First-principles data

At the DFT-r2SCAN level, SrOI2 (R3m) shows a net spin moment of 0.00 μB per atom.

According to DFT-r2SCAN, 2H-tungsten sulfoselenide has a largest principal effective mass of holes of 0.93 m₀, a vertical energy spacing from the valence band edge to the next band below of 0.91 eV, a minimum energy separation to the next conduction band for states near the CBM of 0.64 eV, a smallest separation ΔE_min to the next band for near-edge hole states of 0.45 eV and a r2SCAN-calculated average conduction-band effective mass parallel to the layers of 0.55 m₀.

According to r²SCAN, for the best-conducting or the mean polarisation, Ag2Sr3O4Cl2 (I4/mmm) has a threshold energy for interband transitions to give ε″ = 1 (most conductive or averaged polarisation) of 1.64 eV and an E_pl of the lowest plasmon mode (best-conducting or average polarization) of 1.80 eV.

At the DFT-r2SCAN level, NbSe3 (niobium triselenide) (P2_1/m) shows a net spin moment of 0.00 μB per atom.